DFT results

Al(CH3)2F/Ni2Al3(10-11) (Al-terminated) was studied in RPBE//rev-vdW-DF2 (remark: the same calculation in rev-vdW-DF2 missed its lab check), where its adsorption energy E_ads (negative = bound) equals -1.11 eV and its formation energy w.r.t. Al(s) + CH4(g) + HF(g) + H2(g) equals -1.07 eV.
As_{Zn} in zinc selenide (ZnSe) (1×10²⁰ cm⁻³ of defects in the +1 charge state, neglecting phonon-carrier scattering) was studied in HSE06 (partly with r2SCAN force constants) + T-matrix and Boltzmann transport (remark: the same calculation in r2SCAN missed its lab check on dopants that give free carriers; from a small supercell, whose images affect the defect strongly), where its lattice thermal conductivity at 300 K with defect scattering from the mass difference only equals 17.4 W/(m·K).
Within r2SCAN with HSE06 band edges, Cd_{In} in cubic ordered In0.25Al0.75P (space group P-43m) (alloy with ordered site occupancies) (remark: may be too deep; the host's gap may be too narrow; only probably shallow; this method missed its lab check) is found to have a transition level ε(0/-) measured from the VBM of 0.24 eV and a transition level ε(0/-) measured down from the CBM of 2.16 eV.
a shorted capacitor of polar (Pca21) Hf0.5Zr0.5O2 (001) between Ti-ended TiN(111) electrodes (8 cation planes thick, ordered alloy, rock-salt TiN strained to fit the film, abrupt single-domain model, polarization counted from cubic fluorite, with Sc in place of all the outermost cations and 1/2 O removed for each outermost cation at its top interface, polarized toward the top interface, planes counted from the interface that the polarization points away from) was studied in r2SCAN+rVV10 (remark: not checked against measurements; the film became distorted at an interface), where its mean net Bader charge on the cations of cation layer 7 equals 2.65 e and its mean net Bader charge on the cations of cation layer 8 equals 1.76 e.
An O atom (bonded to 1 In and 2 Ga; 3.21 Å from the defect) at interstitial H (charge +1; as a hydroxyl; nearest metals Ga at 2.5 Å, In at 2.6 Å, Ga at 2.6 Å, In at 2.7 Å and In at 2.9 Å) in amorphous In-Ga-O with In:Ga = 1:2 was studied in DFT-r2SCAN (remark: not checked against measurements; a learned potential made the glass; without the cell's charged background, about 0.2 eV higher per unit of positive charge; with the core hole its sign may differ), where its ΔEB(O 1s, initial state) with respect to the pristine-film O average equals 0.61 eV and its O 1s BE shift (initial state only, same atom, defective minus pristine) equals 0.03 eV.
Within HSE06 (relaxed in HSE06), the Cl dopant at the O site of amorphous In-Ga-O with cation ratio In:Ga = 2:1 (4-fold O site, pre-defect distances 1.87/1.89 Å to Ga and 2.41/2.47 Å to In) (remark: a learned potential made the glass; not checked against measurements; one site in one model; includes a lasting rearrangement of the glass) is found to have an O vacancy filling energy relative to ½Cl2 (q = 0 empty, q = +1 filled, EF at the CBM, negative if exothermic) of -2.16 eV.
Within HISS, interstitial O near the interface of SiO2 with Al0.25Ga0.75N of either polarity (5.1 Å into the Al0.25Ga0.75N from interface 2, the N face, (000-1), of Al0.25Ga0.75N against SiO2, bonded to 2 Al + 2 Ga at charge +2, bonded to 3 Al at charge -2) (remark: one site in one model; not converged with the cell's size; the same calculation in HSE06 missed its lab check) is found to have a defect transition level (0/-2) above EV of Al0.25Ga0.75N of 3.09 eV.
Within PBEsol ΔSCF on HSE06 geometries, a Hf atom (bonded to 6 O at 2.07 to 2.37 Å; 2.5 Å from the defect's centre; 3.5 Å into the amorphous HfO2 from the interface) at an O vacancy (charge -2; spin moment 2 μB; 5.1 Å into the amorphous HfO2 from the interface) in a stack of amorphous HfO2 film on amorphous Al2O3 (remark: atoms' shifts narrowly missed their lab check; one small model of the interface; includes a wider rearrangement of the stack; the frozen core made Hf's shifts 21% too large in test molecules) is found to have a ΔE_init(Hf 4f) relative to the mean binding energy inside defect-free a-HfO2 of -0.66 eV and a final-state relaxation component of the hafnium 4f photoemission shift from the average line inside the amorphous HfO2 before the defect is introduced of -0.80 eV.
The band of the scissor of CH2 bonded to two C (one mode per cell) at the reacting site after the step O-H* + SiMe3(NC4H8) → O-SiMe2(NC4H8)* + CH4 on α-cristobalite SiO2(101) with 4.9 single silanols per nm² (1.6 nm² cell) was studied in DFT-PBEsol (remark: not checked against measurements; the product may have lower forms; rough, from few k-points), where its IR intensity per cell summed over both in-plane directions equals 1.0 km/mol.
Within PBEsol ΔSCF on r2SCAN+rVV10 geometries, a Si atom (bonded to 4 Cl, and to 2 N of the surface) of intact adsorbed SiCl4 on β-Si3N4(10-10) with 4.5 NH2 and 4.5 NH per nm² (coverage 0.76 per nm²) (remark: not checked against measurements) is found to have a Si 2p3/2 binding energy shift relative to Si bonded to 4 Cl in gas-phase SiCl4 of -3.32 eV.
splitting of Si(CH3)2(OH)–OSi(OH)3 (a cluster mimicking low-k organosilica) at the Si–O bond by HF2⁻ under aqueous conditions (associative attack at 1 molar etchant, with 3 more water molecules included explicitly) was studied in LC-ωPBE-D3(BJ)/SMD//B3LYP-D4 (remark: this method missed its lab check), where its free energy of the pre-reaction complex with respect to the isolated reactants at 25 °C equals 7.1 kJ/mol, its Gibbs free energy change at 25 °C from the separated reactants to transition state 1 (Si-F bond-forming step) equals 71.5 kJ/mol, its Gibbs energy of the addition intermediate at 25 °C measured from the isolated reactants equals 60.4 kJ/mol and its product-complex free energy at 25 °C, referenced to the free reactants equals 16.0 kJ/mol.
Within r2SCAN+rVV10, a regular Si–Si linkage near the (001) Si/SiO2 interface (model #2) (1.9 Å into the Si from interface 1, total charge 0, reaction: Si-Si + NH3 → Si-NH2 + H-Si) (remark: one path at one site in one model; an end point may not be fully relaxed; the path dips below its start; not checked against measurements) is found to have an energy difference between final and initial states, E_f − Ei of -0.03 eV.
A Cl atom (bonded to Al, and to Hf of the surface) of intact adsorbed AlMe2Cl on clean monoclinic HfO2(001) surface (coverage 0.95 × 10¹⁴ cm⁻²) was studied in r2SCAN ΔSCF on r2SCAN+rVV10 geometries (remark: not checked against measurements; the surface is metastable, as it has a lower form; a bond of the surface opens), where its EB(Cl 2p3/2) minus EB of Cl bonded to Al in gaseous AlMe2Cl equals -0.34 eV, its initial-state part of the Cl 2p3/2 shift (relative to Cl bonded to Al in gaseous AlMe2Cl) equals 1.17 eV and its final-state (screening) part of the Cl 2p3/2 shift (relative to Cl bonded to Al in gaseous AlMe2Cl) equals -1.51 eV.
Within DFT-r2SCAN, Mn_{i} migration in hexagonal zirconium boride (ZrB2) (space group P6/mmm) is found to have a QTAIM (Bader) net atomic charge of Mn at the saddle point of -0.15 e, a transition-state manganese magnetic moment of 0.73 Bohr magnetons, a relaxation volume ΔV_rel at the transition state of 17.5 Å^3, a minimum Mn-Zr distance at the transition state of 1.95 angstrom and a minimum Mn-B distance at the transition state of 1.96 angstrom.
Fe_{i} in monoclinic ZrO2 (q = +3, 3 unpaired e⁻, directional avg., excl. free-carrier scattering) was studied in HSE06 (partly with r2SCAN force constants) + T-matrix and Boltzmann transport (remark: the same calculation in r2SCAN missed its lab check on dopants that give free carriers; the defect's scattering is probably a little low; leaves out scattering by the defect's spin or reorientation; the host's anharmonic force constants fit less well than usual), where its lattice thermal conductivity at 300 K for a defect concentration of 1 × 10¹⁷ cm⁻³ equals 10.6 W/(m·K), its κL at 300 K with 1 × 10¹⁸ defects/cm³ equals 10.6 W/(m·K), its 300 K lattice thermal conductivity at a defect density of 1E19 cm-3 equals 10.4 W/(m·K), its phononic thermal conductivity at 300 K with 1 × 10²⁰ defects per cubic centimeter equals 8.74 W/(m·K) and its lattice part of the thermal conductivity at 300 K with 1 × 10²¹ defects per cm³ equals 4.83 W/(m·K).
oxygen interstitial close to the amorphous HfO2/amorphous InGaZnO4 interface (depth 6.9 Å in a-InGaZnO4 from interface 2, q = 0: 1 In, 1 O and 1 Zn neighbours, q = -2: 1 Ga and 3 Zn neighbours) was studied in DFT-r2SCAN (remark: one site in one model; includes a wider rearrangement of the stack; the defect moves or rebonds away from this site; not converged with the cell's size; its depth differs with its charge; the same calculation in HSE06 missed its lab check), where its disproportionation energy U_eff for 2 D^q → D^(q+1) + D^(q−1), q = -1 equals -1.18 eV.
Cl on O's site in a stack of amorphous HfO2 between Ru(0001) electrodes (8.6 Å from the electrode's outer plane at interface 1, in the amorphous HfO2, at a site bonded to 3 Hf, 10.5×10¹³ per cm²) was studied in LAK (remark: one site in one model; the charge is unsure), where its defect charge state with EF aligned to the electrode Fermi level equals 1 e.
Sulfur on the silicon site at the undissociated screw dislocation in cubic Si (space group Fd-3m) (Burgers vector 1/2⟨110⟩, line along ⟨110⟩, core structure: glide set, reconstructed with a double period, one defect per 15.4 Å of line) was studied in DFT-r2SCAN (remark: not checked against measurements), where its +1/0 charge-state transition energy at the dislocation core, referenced to the bulk valence band edge equals 0.25 eV, its (+2/+1) transition level above the bulk valence band maximum for the defect in bulk material equals 0.23 eV and its (+1/0) transition level above the bulk valence band maximum for the defect in bulk material equals 0.58 eV.
Within DFT-r2SCAN, Mg_{Ti} in anatase TiO2 (spin-polarized, total moment 1 μB at charge state +1 and 0 μB at charge state 0) (remark: the same atoms are lower as another defect; from an extrapolated curve; such barriers missed their lab check, and real ones can be far lower) is found to have a ΔEb for e⁻ capture (Marcus), initial charge state +1 of 0.49 eV.
Al on Si's site next to a vacancy of C in 4H-SiC (space group P63mc) (4H polytype, charge -2, Cs symmetry, local vibrational mode: the 3rd highest of 3, mostly of atoms other than the defect's Al, in a phonon gap) was studied in HSE06 at r2SCAN's lattice (remark: its lab check passed, but had no case like this), where its ν_harm equals 664 cm⁻¹.
a 3-atom Zn cluster on the bare (001) surface of tetragonal, β-Mo2N-type W2N (unreacted with the surface) was studied in r2SCAN+rVV10 (remark: this method missed its lab check; the slab's magnetism may be an artefact; the surface is metastable, as it has a lower form), where its heaped or upright minus flat-lying energy difference equals 1.74 eV.
A Cl atom (in Cl2Si; bonded to Si, and to Ti of the surface; one of 2 alike) of the adsorbed product of the step SiCl3* → SiCl2* + Cl* (earlier: Si2Cl6 dissociates at its bond to SiCl3; SiCl3 = trichlorosilyl) on bare TiN(100) (coverage 0.86 per nm²) was studied in r2SCAN on r2SCAN+rVV10 geometries (remark: the program warned about the relaxation's electronic state; the product may have lower forms), where its initial-state Bader charge of Cl (no core hole) equals -0.75 e, its Bader charge of Cl with the core hole (hole charge included) equals -0.08 e and its adsorbate's uptake of Bader electrons in response to core ionisation (overstates the charge transfer) equals 0.60.
Within PBEsol on HSE06 geometries, an O vacancy with added H (charge +3; 1.4 Å into the amorphous SiO2 from the interface; nearest its centre are H at 0.0 Å, O at 1.0 Å and O at 1.8 Å) in a stack of orthorhombic Hf0.5Zr0.5O2(100) on amorphous SiO2 (remark: atoms' shifts narrowly missed their lab check; one small model of the interface; the alloy is an ordered stand-in; includes a wider rearrangement of the stack; atoms move off their sites; the passivant doesn't stay bonded at the defect) is found to have an initial-state Si 2p binding energy shift due to the defect, for a single atom 3.2 Å from the defect centre of 1.02 eV, a change in O 1s binding energy on introducing the defect (initial-state model, single atom, lower in value of 2 kinds of site 3.3 Å from the defect centre) of 0.71 eV, a defect-induced O 1s XPS binding energy shift in the initial-state approximation for the one atom of the higher-valued of 2 types located 3.3 Å from the center of the defect of 1.39 eV and an initial-state O 1s binding energy shift due to the defect, for a single atom 3.4 Å from the defect centre of 0.57 eV.
Within DFT-HSE06, Co_{Y} in C-type Y2O3 (Y site surrounded by 6 O atoms averaging 2.28 Å away, m_tot(q = -1) = 3 μB, m_tot(q = -2) = 2 μB, q = -1 not in its ground-state configuration) (remark: such values missed their lab check) is found to have a reorganisation energy λ for q = -1, starting at the q = -2 equilibrium geometry of 1.48 eV and a reorganisation energy λ for q = -2, starting at the q = -1 equilibrium geometry of 1.56 eV.